Simulation summary

With r2SCAN+rVV10 on rev-vdW-DF2 geometries, we obtain for an ordered monolayer of the carboxylic acid C5H10O2 (R-COOH → RCOO* + ½ H2, R = butyl) on bare TiC(100) (4.29 molecules per nm², 2 per cell) (remark: this kind of calculation missed its lab check; such changes were mostly too negative) a ΔWF upon coating of -0.36 eV.

Calculations on an In atom (with a share of the trapped electrons; neighbours O at 2.08, 2.19 and 2.26 Å; nearest metal Zn at 2.62 Å; 3.16 Å from the defect) at interstitial H (charge -1; as a hydroxyl; nearest metals Zn at 2.4 Å, Zn at 2.5 Å, Zn at 2.5 Å, Zn at 2.5 Å and In at 3.1 Å) in amorphous In-Zn-O with In:Zn = 1:2 with r2SCAN meta-GGA (remark: such values missed their lab check, which had only other elements; a learned potential made the glass; it may ionize in a larger cell; metals trap two of the electrons, and in HSE06 such forms are almost never as stable as charge +1; includes a lasting rearrangement of the glass) yield a ¹¹⁵In quadrupolar coupling constant C_Q of -436 MHz and an EFG asymmetry parameter η of 0.46.

With rev-vdW-DF2, we obtain for a 5-layer stack of MoS2 in AbA BcB CbC BaB AbA stacking (sites lettered from the bottom, anions in capitals) (remark: not checked against measurements; this method probably binds layers somewhat too strongly) a binding energy per interface between layers of 22.72 meV/Å^2.

With harmonic transition-state theory on RPBE//rev-vdW-DF2, we obtain for the reaction Ti(HN(CH3)2)CpN* → TiCpN* + HN(CH3)2* on N/Ti-terminated TiN(100) (remark: a lower minimum than the products' lies just after the saddle) a log10 k_b (s⁻¹ per site, unit coverages) at 300 °C of 2.6.

With HSE06 on r2SCAN geometries, we obtain for C-substituted InAlP2 (P-4m2, 12.5% of the In sublattice, dopant concentration 1.4×10²¹ cm⁻³) (ordered (non-random) alloy, ordered array of neutral dopants, undoped-host r2SCAN cell, site point group Cs, SOC off) (remark: not checked against measurements; another form is close in energy, and other methods may prefer it) a dopant-induced shift ΔE of the lowest-lying sublevel of the minority-spin valence-band edge of -0.170 eV, a minority-spin spectral weight of the lowest level of the split valence band edge of 14 %, a ΔE_VBM (doped − undoped, 2nd-lowest sublevel, minority spin) of -0.020 eV, a spectral weight of the second-lowest minority-spin level derived from the valence-band edge of 40 %, a minority-spin shift upon doping of the 3rd-lowest valence-band-edge sublevel of 0.368 eV and a percentage spectral weight of the third-lowest split VBM level, minority spin of 23 %.

With HSE06 hybrid DFT, we obtain for In on Al's site near the interface of Al2O3 on As-terminated In0.5Ga0.5As(001) (0.4 Å into the amorphous Al2O3 from interface 1, the upper As-terminated (001) face of In0.5Ga0.5As against Al2O3, at a site bonded to 4 O) (remark: one site in one model; shallow levels aren't counted; includes a wider rearrangement of the stack) a stable charge state at the VBM of In0.5Ga0.5As of 0.00 e and a q (E_F at In0.5Ga0.5As CBM) of -2 e.

Calculations on Au on Ti's site in amorphous Ti47N33O20 (mean over sites) with r2SCAN meta-GGA (remark: not checked against measurements; a learned potential made the glass; some hops differ from the host atom's; some hops don't start from their lowest state; only 2 sites gave a value; sites were chosen for an easy hop of the host's atom) yield a solute–vacancy binding energy for an adjacent Ti vacancy (positive = attraction) of 0.38 eV and an E_a(vacancy hop) − E_a(Ti self-hop), from barrier difference minus vacancy binding of -0.27 eV.

With r2SCAN ΔSCF on HSE06 geometries, we obtain for an O atom (bonded to 2 Si at 1.62 Å with an angle of 128°; 2.2 Å from the defect's centre; 5.3 Å into the amorphous SiO2 from the interface) at a Si dangling bond (backed by three O) with added Cl (charge 0; 4.6 Å into the amorphous SiO2 from the interface) in a stack of SiO2 on (110)-oriented Si0.75Ge0.25 strained to match the silicon lattice (remark: atoms' shifts narrowly missed their lab check; one small model of the interface) an O 1s core-level shift with respect to the mean binding energy in the interior of a-SiO2 without the defect of 0.02 eV.

With ωB97M-V/SMD//B3LYP-D4, we obtain for the oxidation of the Ge–Si bond in Ge(SiH3)2(OH)-SiH3 (a cluster model of SiGe) by aqueous H2O2 in the presence of HCl (3 more explicit waters, c(etchant) = 1 mol/L, etchant preassembled, oxidation in multiple steps) (remark: this method missed its lab check; ωB97M-V's barriers for Ge and SiGe are far above those from measured etch rates) a gas-phase electronic component of the free-energy barrier at 25 °C of 53.6 kJ/mol, a continuum solvation contribution to the Gibbs energy of activation at 25 °C of -28.3 kJ/mol, a zero-point energy contribution to the Gibbs free energy of activation at 25 °C of 2.8 kJ/mol, a finite-temperature enthalpy correction to the Gibbs free energy barrier (without ZPVE) at 25 °C of 0.3 kJ/mol and a ΔG‡ − ΔH‡ at 25 °C (entropic term, −TΔS‡) of 53.6 kJ/mol.

With RPBE, we obtain for hexagonal Re in No. 194 (under (0001)[1-100] shear, all other stress components relaxed) (remark: not checked against measurements; in r2SCAN the structure is unstable, or nearly so, even before it's strained; earlier instabilities weren't tested) an engineering shear strain at peak shear stress of 8.3 %.

With dielectric-dependent r2SCAN hybrid on r2SCAN geometries, we obtain for Zr_i at the 90° Shockley partial in cubic Si in No. 227 (Burgers vector 1/6⟨112⟩, line along ⟨110⟩, glide plane (111), core structure: glide set, with the double-period reconstruction, one defect per 15.4 Å of line) (remark: the same calculation in r2SCAN missed its lab check) a binding energy to the dislocation in charge state +1 (positive = attractive) of 0.93 eV.

Calculations on an Au_{Mg} center in MgO (charge state -1) with r2SCAN + T-matrix (remark: not checked against measurements; the defect's scattering is probably a little low; a charged defect's resonance can depend on the cell's size) yield a first (lowest) phonon-scattering resonance frequency, from phase shifts, whether sharp or broad of 1.8 THz.

With r2SCAN-D4/SMD//B3LYP-D4 with 12 explicit outer waters, we obtain for the formation of [Ce(C4H5NO4)(H2O)6]⁺ from [Ce(H2O)8]³⁺ and C4H5NO4²⁻ in aqueous solution with release of 2 H2O (ligand, in any protonation state: iminodiacetate) (remark: the same calculation in ωB97M-V/SMD missed its lab check; the method's mean absolute error on like measurements is 2.9 log units; a structure keeps a stray imaginary mode; Ce's f orbital was held fixed, which can move it by several kJ/mol) a log₁₀ K_bind (25 °C) of 9.5.

Calculations on a near-interface dangling-bond defect on a Si atom bonded to three O atoms, in SiO2 on (001) silicon (model 4) (3.3 Å into the amorphous SiO2 from interface 1, total charge 0, reaction: Si• + H2O → Si-OH + H) with r2SCAN+rVV10 (remark: one path at one site in one model; the bonds that change differ from those named; a higher saddle may be missing; only one step of a longer route, starting from an intermediate; not checked against measurements) yield a backward barrier of 0.59 eV.

Calculations on H interstitial near the m-ZrO2(001)/a-SiO2 interface (d = 0.1 Å from interface 1 into a-SiO2, bonding: 1 O (q = +1), 1 Si + 1 Zr (q = -1)) with HSE06 hybrid DFT (remark: one site in one model; one charge is only metastable; the H stays a proton, with its electrons on the stack's own atoms; a charge may be bound only by the small cell; this method missed its lab check) yield an E(+1/0) − E_v, m-ZrO2 of 5.22 eV, a (+1/0) charge-state transition energy measured downward from the bottom of the monoclinic ZrO2 conduction band of -0.01 eV, an ε(+1/0) − E_VBM, a-SiO2 of 5.76 eV and a trap level (+1/0) below E_C of a-SiO2 of 1.72 eV.

Calculations on the removal of one surface atom as SiO(g) on CoSi2(111) (Si/Co/Si trilayer termination) + 12.8 O/nm² (adsorbed on the bare surface) (periodic surface cell, 1.10 nm² in area) with rev-vdW-DF2//r2SCAN+rVV10 (remark: not checked against measurements; a rebuilt layer, which a real surface needn't reach; an upper bound) yield an energy cost of removal at the easiest site found, with any ligands abstracted from the surface of 4.40 eV.

Calculations on the reaction Hf(N(CH3)2)3Cp(NH)* + H* → Hf(N(CH3)2)2Cp(NH)* + HN(CH3)2* on Hf/N-terminated HfN(100) with harmonic transition-state theory on RPBE//rev-vdW-DF2 (remark: a much lower path may exist; only an estimate, as no saddle converged) yield a log10 of the forward rate coefficient in s⁻¹ per surface site at 200 °C, for unit coverages of the reactants of -7.7, a log10 of the forward rate coefficient in s⁻¹ per surface site at 300 °C, for unit coverages of the reactants of -4.1, a log10 of the forward rate coefficient in s⁻¹ per surface site at 400 °C, for unit coverages of the reactants of -1.6 and a log10 k_b (s⁻¹ per site, unit coverages) at 300 °C of -4.8.

With PBEsol ΔSCF on r2SCAN+rVV10 geometries, we obtain for an N atom (bonded to C and Mo; one of 2 alike) of intact adsorbed Mo(NtBu)2(NMe2)2 on amorphous SiO2 surface with F at an areal density of 4.1 atoms/nm² (areal coverage of 0.69 per square nanometer) (remark: its lab check passed, but had no case like this; one small patch, and a learned potential made the glass; the surface is metastable, as it has a lower form) a N 1s BE (vs. E_vac of the adsorbate-free surface, one-point calibration to experiment) of 403.31 eV.

With rev-vdW-DF2, we obtain for CH3C(CH3)N/Ni2Al3(10-11) (Al-terminated) a shortest C–Al bond length between adsorbate and surface of 2.07 angstrom, a shortest N–Al bond length between adsorbate and surface of 1.94 angstrom, a d_C–C of the adsorbed species of 1.52 angstrom and an internal C-N bond length of the adsorbate of 1.52 angstrom.

With r2SCAN meta-GGA, we obtain for an O atom (bonded to 2 Ga and 1 Zn; 3.05 Å from the defect) at an O vacancy holding one H (charge +1; as H on metal; the missing O was bonded to 1 Ga and 2 Zn; nearest metals Ga at 1.7 Å, Zn at 1.9 Å, Zn at 3.3 Å, Zn at 3.3 Å and Ga at 3.3 Å) in amorphous Ga-Zn-O with Ga:Zn = 1:2 (remark: such values missed their lab check; a learned potential made the glass) a C_Q(¹⁷O) of 5.48 MHz and an EFG asymmetry parameter η of 0.62.

Calculations on an O atom (neighbours Ga at 1.87 Å (which has 4 O), Ga at 1.94 Å (5 O), Ga at 1.96 Å (5 O)) in amorphous In-Ga-O with In:Ga = 1:5 (quenched, defect-free, sample ID 7, 1 eV broadening applied, energy calibrant: measured ZnO peak) with LAK with a full core hole on r2SCAN geometries (remark: such values missed their lab check; a learned potential made the glass) yield a rising-edge energy at 0.25 Mb in the O K-edge absorption spectrum of 532.50 eV, an absorption-weighted mean photon energy ⟨E⟩ at the O K edge from 528 to 548 eV of 538.66 eV, a 1st peak energy in O K-XANES (of 3 peaks) of 534.9 eV, an O K-edge XAS peak position (peak 2 of 3) of 540.7 eV and a position of the 3rd of 3 oxygen K-edge X-ray absorption peaks of 543.1 eV.

Calculations on La on Zr's site next to interstitial H in HfZrO4 in Pc (polar orthorhombic phase, Hf and Zr in alternate (001) planes, charge +1, spin 1/2, about C1 symmetry, nucleus: Hf with 7 O at 2.02 to 2.34 Å, 2.08 Å from the atom with the most spin) with PBEsol on HSE06 geometries (remark: a lower, rearranged state exists; the isotropic part lacks core polarization) yield a ¹⁷⁷Hf isotropic hyperfine parameter a_iso of -16.3 MHz and a ¹⁷⁷Hf dipolar HFC A_dip (A∥ = A_iso + 2A_dip) of -0.73 MHz.

Calculations on the ligand exchange Rh(acac)(COD) + SiCl4 → Rh(COD)Cl + SiCl3OC(CH3)(CHC(CH3)(O)) in the gas phase (acac: acetylacetonate, cod: 1,5-cyclooctadiene) with ωB97X-D3(BJ) yield a ΔS_r(T = 298 K, P = 1 bar) of 32.6 J/(mol K) and a ZPE contribution to the enthalpy of reaction of -0.1 kJ/mol.

With HSE06 hybrid DFT, we obtain for an N vacancy with added H near the interface of Si3N4 on the polar faces of GaN (6.0 Å deep in GaN, interface 2, N-face (000-1) GaN/Si3N4) (remark: one site in one model; the passivant doesn't stay bonded at the defect; not checked against measurements) an energy gain on capture of a free H atom (positive if bound) without change of the charge state +2 of 3.30 eV, an energy gain upon attaching an isolated hydrogen atom with the electron chemical potential at the VBM of GaN of 2.96 eV and an E_b vs. free H atom (E_F = E_v + E_g/2 in GaN, > 0 if bound) of 2.00 eV.

With r2SCAN+rVV10, we obtain for SiHMe3 adsorbed on Ge(100)-(2×1), with one OH and one H on each dimer, and every OH on the same side of the row (coverage 0.78 per nm², reacted: split into SiC3H10O (with OH from the surface, unbound) and H (on Ge), 1 Si-H bond opened) (remark: not checked against measurements; other products may be lower) a reactive adsorption energy from the gas (negative if exothermic) of -1.42 eV.

With r2SCAN+rVV10, we obtain for Pca2₁ ZrO2 with 6.25% Nd on cation sites, compensated by vacancies on 1.56% of O sites ((001) epitaxial film, biaxial strain of 0%, alloy modelled by one Zr30Nd2O63 SQS, spatially uniform switching via a tetragonal structure) an average anion displacement relative to the cations of 0.516 angstrom and an effective anion charge averaged over the switching path of -1.97 e.

Calculations on an O atom (bonded to 1 In and 3 Zn at 1.96 to 2.25 Å) in amorphous In-Zn-O with In:Zn = 1:5 (quenched sample no. 3, free of defects) with r2SCAN with semicore states (remark: such values missed their lab check; a learned potential made the glass) yield a C_Q(¹⁷O) of 2.19 MHz.

With HSE06+D3(BJ)//r2SCAN+rVV10, we obtain for Nb_n (n = 2) on bare rutile-phase TiO2(110) (lowest-energy isomer identified, without surface reaction) (remark: the same calculation in r2SCAN+rVV10 missed its lab check; rests on an intact structure that is metastable against reacting with the surface; the program warned about an electronic state; its magnetic state differs between methods; depends on the slab's thickness) an E_b = [n E_adatom/slab − E_cluster/slab − (n − 1) E_slab]/n of 0.70 eV, a detachment energy of one atom to an isolated adatom of 1.40 eV and an E_b/n relative to isolated gas-phase atoms (positive = bound) of 4.88 eV.

With r2SCAN+rVV10, we obtain for an isolated slab with 6 metal-atom layers built from bulk P42/nmc HfO2 in the (101) orientation (indexed on a 3.6 × 3.6 × 5.2 Å cell, with 2 H2O taken up on each face, doped with 2 Y for Hf and 1 O vacancy per 45 Å² cell, dopants in the second cation layer at the face with the lower vacuum level before doping) (remark: not checked against measurements) an energy of solution of cubic bixbyite Y2O3 with formation of monoclinic HfO2 of -0.382 eV per Y.

With HSE06 on r2SCAN geometries, we obtain for an O atom (bonded to 2 In and 2 Ga; 3.10 Å from the defect) at an O vacancy (charge 0; the missing O was bonded to 1 In, 2 Ga and 1 Zn; nearest metals Ga at 1.5 Å, Zn at 1.8 Å, In at 2.3 Å, Ga at 2.8 Å and Zn at 3.1 Å) in non-crystalline In–Ga–Zn oxide with [In]:[Ga]:[Zn] = 1:4:1 (remark: such values missed their lab check; a learned potential made the glass) a C_Q(¹⁷O) of -1.38 MHz.

With DFT-LDA, we obtain for Pca2₁ Hf0.5Zr0.5O2 with 6.25% Pr on cation sites, compensated by vacancies on 1.56% of O sites (mechanically free, single Hf15Zr15Pr2O63 SQS, monodomain, long axis as 1, polarization as 3, sign of P taken from the fluorite reference) (remark: not checked against measurements) a stiffness tensor element c11 of 383 GPa, a stiffness tensor element c22 of 375 GPa, a stiffness tensor element c33 of 364 GPa, a stiffness tensor element c23 of 129 GPa, a stiffness tensor element c13 of 127 GPa and a stiffness tensor element c12 of 158 GPa.

With RPBE, we obtain for H at the symmetric Σ3 (111)[1-10] tilt GB in body-centered cubic W (solute concentration per unit boundary area: 1.44 nm⁻²) (remark: the same calculation in r2SCAN missed its lab check) a segregation energy at the most stable site, relative to the most stable site in bulk W (negative = bound) of -1.11 eV.